Calculated properties

Si-CH₃-terminated α-cristobalite SiO₂(101) at 4.9 groups nm⁻², etch step (*O)3Si(CH3) + HF(g) → (*O)2SiF(CH3) + *OH (HF breaking the Si-O back bond), 1.63 nm² cell / r²SCAN+rVV10 (remark: the saddle covers only a later part of the step; so low a frequency is only rough) / transition-state imaginary frequency ν‡ (lower limit): 92 cm-1
fluorine-terminated silicon (111) with one Si-F bond per top-layer atom, etch step Cl2(g) → Cl (on a further Si) + Cl (on a further Si), with the surface's Si-Si and Si-Si parted, and Si-F formed (the first reaction of Cl2 near the Si-Si back bond of (*Si)SiF3; once the site has reacted with 2 F2), 1.15 nm² cell / r²SCAN+rVV10 (remark: an adsorbed atom starts beneath the surface; so low a frequency is only rough) / transition-state imaginary frequency ν‡ (lower limit): 93 cm-1
chlorine-passivated Si₀.₅Ge₀.₅(100)-2×1 surface with a single Cl bonded to every dimer atom, etch step (*Si)SiCl3 → *SiCl + SiCl2(g) (SiCl2 leaving; once the site has reacted with 2 HCl), at the Si that starts bonded to Cl at 2.04, Cl at 2.04, Cl at 2.04 and Si at 2.38 Å, whose 2.04 Å bond breaks, whose 2.38 Å bond breaks, 1.22 nm² cell / r²SCAN+rVV10 (remark: includes the strain of a crowded layer; one random arrangement of the alloy; so low a frequency is only rough) / transition-state imaginary frequency ν‡ (lower limit): 81 cm-1
bare m-HfO₂(1̄11), reaction BCl3 → BCl2* + Cl* (dissociative adsorption), 1.31 nm² cell / r²SCAN+rVV10 (remark: so low a frequency is only rough) / transition-state ν_imag (lower bound): 137 cm-1
bare In0.5Ga0.5As(110), etch step Cl2(g) → Cl (on 1 As) + Cl (on 1 Ga) (Cl2 breaking its Cl-Cl bond), 1.46 nm² cell / r²SCAN+rVV10 (remark: the alloy is an ordered stand-in; so low a frequency is only rough) / transition-state imaginary frequency ν‡ (lower limit): 73 cm-1
adsorbate-free GaN(101̄0), etch step PF3(g) → F (on 1 Ga) + PF2 (on 1 Ga and 1 N), with the surface's Ga-N formed, and Ga-N parted (PF3 breaking its P-F bond), 0.99 nm² cell / r²SCAN+rVV10 (remark: the saddle covers only a later part of the step; so low a frequency is only rough) / transition-state imaginary frequency ν‡ (lower limit): 66 cm-1